{"compound": "LaY3O6", "space_group": "C2", "method": "r2SCAN", "shear modulus [GPa]": 57.2, "Young's modulus [GPa]": 151, "Poisson ratio": 0.32, "density [g/cm³]": 5.28, "hydrostatic bulk modulus [GPa]": 139, "universal anisotropy index": 0.11}
{"compound": "CaSnS2F", "space_group": "P4/nmm", "method": "r2SCAN+rVV10", "daylight through a 10 nm film [%]": 79, "width of hyperbolic range [eV]": 1.42, "mean interband ε2 from 800 to 2500 nm": 0.09}
{"compound": "Ra2CeNbO6", "space_group": "C2/m", "method": "HSE06", "computed band gap [eV]": 1.97}
{"compound": "MgTe", "space_group": "P6_3/mmc", "method": "r2SCAN+rVV10", "electron effective mass [electron masses]": 0.26}
{"compound": "TaRhP", "space_group": "Pnma", "method": "r2SCAN", "interband ε2 (0.5 eV)": 46, "interband ε2 (0.75 eV)": 25, "interband ε2 (1 eV)": 22, "interband ε2 (1.25 eV)": 22, "interband ε2 (1.5 eV)": 20, "interband ε2 (2 eV)": 23}
{"compound": "Sr2PdAg", "space_group": "P2_1/m", "method": "r2SCAN", "shear modulus [GPa]": 17.7, "Young's modulus [GPa]": 45.8, "Poisson ratio": 0.29, "density [g/cm³]": 5.52, "hydrostatic bulk modulus [GPa]": 35.9, "universal anisotropy index": 0.36}
{"compound": "Ba3Pt4Sn4", "space_group": "Immm", "method": "r2SCAN", "electrons per atom (filled shells, Sn 5p)": 3.1, "band centre from the Fermi level (filled shells, Sn 5p) [eV]": -2.72}
{"compound": "Na2BeSi2O6", "space_group": "Fdd2", "method": "r2SCAN", "electron effective mass [electron masses]": 0.51}
{"compound": "Ba2HCl2F", "space_group": "P4/nmm", "method": "r2SCAN", "electron mass (in the ab plane) [m_e]": 0.49, "electron mass (along c) [m_e]": 2.4}
{"compound": "C7H7Cl2CuN7", "space_group": "P-1", "method": "r2SCAN+rVV10", "effective density of valence states at 300 K [per cm³]": 2.7e+20, "distance to the next valence band of its spin [eV]": 0.03, "distance to the valence top of the other spin [eV]": 0.31}
{"compound": "Ba2AgBiO6", "space_group": "Fm-3m", "method": "r2SCAN", "mean interband ε2 from 800 to 2500 nm": 15}
{"compound": "Sc2CoAgC", "space_group": "P4/mmm", "method": "r2SCAN", "resistivity times mean free path along worst axis [×10⁻¹⁶ Ω m²]": 24.2}
{"compound": "C4H12CuN10O8", "space_group": "P2_1/c", "method": "r2SCAN+rVV10", "other spins edge below the valence band top [eV]": 0.74, "other spins edge above the conduction band bottom [eV]": 0.01}
{"compound": "Ca5MgSe6", "space_group": "C2/m", "method": "r2SCAN+rVV10", "mean Bader charge (Ca) [e]": 1.49, "mean Bader charge (Mg) [e]": 1.69, "mean Bader charge (Se) [e]": -1.53}
{"compound": "Ta2IrTe6", "space_group": "C2/m", "method": "r2SCAN+rVV10", "mean Bader charge (Ir) [e]": -0.37, "mean Bader charge (Ta) [e]": 1.16, "mean Bader charge (Te) [e]": -0.32}
{"compound": "TaNTe", "space_group": "R-3m", "method": "r2SCAN+rVV10", "computed band gap [eV]": 0.00}